Computed values

In₂GaAlO₆ in #8, under biaxial strain of +2% in the (001) plane, other dimensions fixed | DFT (PBEsol) | electron band mass 0.20 m_0
SbNbCl₈ in #65 | PBE+D3(BJ) (remark: doubtful) | electron band mass 0.96 m_0
ZrSnC₂ in #115 | DFT (PBEsol) | electron band mass 0.31 m_0
AuScO₂ in #194, +3% isotropic strain within the (0001) plane | revPBE | electron band mass 0.64 m_0
HgZn3S4 in P3m1, +1.5% biaxial strain in the (0001) plane, other dimensions held | DFT-LDA | electron band mass 0.09 m_0
In₂PI in #187 | DFT (PBEsol) | electron band mass 0.53 m_0
In₃GaSe₄ in #6 | DFT-LDA (remark: doubtful: the gap is so narrow that the bands may be inverted) | electron band mass 0.06 m_0
MgZn₄O₅ in #8 | AM05 | electron band mass 0.19 m_0
KBiO₂ in #166 | PBE+D3(BJ) | electron band mass 0.33 m_0
BaCaMg₄P₄ in #10, +1% isotropic strain within the (100) plane | DFT (PBEsol) | electron band mass 0.36 m_0
Cu₂GaAlO₄ in #58, -1.5% isotropic strain within the (001) plane | TASK | electron band mass 0.63 m_0
Si₂CN₄ in #41, -1% isotropic strain within the (001) plane | DFT (PBEsol) | electron band mass 0.93 m_0
sodium indium tungstate in #3, keeping the CuInW₂O₈ lattice | DFT (r2SCAN) | electron band mass 2.22 m_0
Na2TaNbO6 in R-3, -2% uniaxial strain along [0001] | r2SCAN+rVV10 (remark: doubtful) | electron band mass 0.50 m_0
MgZnSe2 in Cm | DFT (PBEsol) | electron band mass 0.14 m_0
mercury(II) bromide, two-dimensional structure | DFT (PBEsol) | electron band mass 0.52 m_0
SnHfSi₂O₈ in #6 | DFT (PBEsol) | electron band mass 0.47 m_0
MgSnO₂ in #99, keeping the CdSnO₂ lattice | PBE+D3(BJ) | electron band mass 0.52 m_0
wurtzite BP in P63mc, -1% biaxial strain in the (0001) plane | DFT (r2SCAN) | electron band mass 0.34 m_0 [observed: unstrained BP (zincblende, F-43m): electron mass = 0.67 m_e (300 K)]
cubic perovskite cesium tin tribromide | DFT (PBEsol) | electron band mass 0.09 m_0
strontium zinc tungstate in #14, +1.5% strain along the [010] axis, no transverse cell relaxation | DFT (PBEsol) (remark: doubtful) | electron band mass 1.82 m_0
CuAlTi2O6 in R3 | rev-vdW-DF2 (remark: doubtful) | electron band mass 3.03 m_0
Sr3GeSe in P3m1 | GLLB-SC (remark: doubtful) | electron band mass 0.22 m_0
WMoTe4 in P-6m2 | DFT-LDA | electron band mass 0.46 m_0
Ga₂SeS in #187 | r2SCAN+D3(BJ) | electron band mass 0.19 m_0
W3S4Se2, sheet | DFT (PBEsol) (remark: doubtful) | electron band mass 0.33 m_0
InGaS₂, two-dimensional structure, keeping the InGaSe₂ lattice | r2SCAN+rVV10 | electron band mass 0.22 m_0
BaMgTi₂O₆ in #25 | DFT (PBE) (remark: doubtful) | electron band mass 1.03 m_0
GaAl₇P₈ in #6 | LAK | electron band mass 0.35 m_0
As₃SbSeTe₅ in #8 | DFT (PBE) (remark: doubtful: the gap is so narrow that the bands may be inverted) | electron band mass 0.11 m_0
SnSiO4 in I41md | DFT (r2SCAN) | electron band mass 0.28 m_0
Rb₃Na₂Br₅ in #139, +4.5% isotropic strain within the (001) plane | RPBE | electron band mass 0.43 m_0